Computed values

At the rev-vdW-DF2 level, MoO2(acac)2 on Zn-precovered Mo(110) (14.3 Zn per nm²) (1.75 nm² cell, acac: acetylacetonate) shows a net Bader charge on the adsorbate of -1.00 e, a work function change on adsorption of -1.06 eV and a highest harmonic wavenumber of the adsorbate of 3116 cm-1.